Computed values

compound; symmetry; system; functional; remark; result
CdSnZn2Te4(1 0 0); I-4; 13.0 Å thick; HISS+SOC; doubtful: the cells may differ in a second way, such as a distortion that only some of them made, so their differences needn't come from the stated change; theoretical Eg^dir 1.446 eV
Ti2W10AlCu3; Fmm2; -; EAM (force field); -; K0 240 GPa
MgZnIn; P-6m2; -; PBEsol; -; cell volume per atom 20.2 Å³ per atom
Hf2TiPd2Ni2Sb4; P1; Ag replacing Ni (site 1 of 2), 1 in every 6 substituted; PET-OMat-S (machine-learned potential); -; energy of substitution 1.38 eV
SrPt2O6; P-31m; neutral Pt interstitial, 27-atom cell; r²SCAN; -; DOS within ~0.4 eV of EF 0.424 states/eV per atom
NbIr5; P2/m; -; BLYP; -; DOS within ~0.4 eV of EF 0.772 states/eV per atom
Ti2Ru(0 1 0); Cmcm; 19.8 Å thick; HSE06; -; theoretical band gap Eg 0.00 eV
VSnS3Te; P3m1; neutral V vacancy, 24-atom cell, from the pure elements; r²SCAN; doubtful: it includes the strain energy of another functional's geometry; E_form 3.03 eV
RbKTlFeO4; I-4; -; PBEsol+SOC; not the ground state; magnetic moment per atom 0.62 μB/atom
ZrS2I2; C2/m; neutral Zr-on-S antisite (site 1 of 2), 30-atom cell; rVV10; -; "total spin moment ms of the cell 2 Bohr magnetons; largest local magnetic moment (spin contribution) 0.803 Bohr magnetons"
Mg4CuIn; C2/c; (001) surface, 9.9 Å film; GAM; -; DOS within ~0.2 eV of EF 0.430 states/eV per atom
In2Ag2Au2BiSb; Amm2; -; PBEsol; doubtful: the cell and its end members may not have kept one structure; mixing enthalpy with respect to Amm2 In2Au4BiSb and Amm2 In2Ag4BiSb -0.420 meV atom⁻¹
Pt2Cu5Ge; Pbam; Pd replacing Pt, 1 in every 8 substituted; PBEsol; -; DOS within ~0.4 eV of EF 0.327 states/eV per atom
Y3Cu4Zn2(0 1 0); C2/m; 4.3 Å thick; r²SCAN; -; "⟨dNN⟩ 2.561 angstrom; film thickness (nucleus to nucleus) 2.825 angstrom; minimum distance between any two atoms 2.414 angstrom"
Mg2SeTe(11-20); R-3m; 6.0 Å thick; LDA; doubtful: the gap is so narrow that the bands may be crossed or inverted; theoretical Eg^dir 0.119 eV
InAl5N3P3; P3m1; neutral N self-interstitial, supercell of 48 atoms; HSE06; -; DOS within ~0.4 eV of EF 0.109 states/eV per atom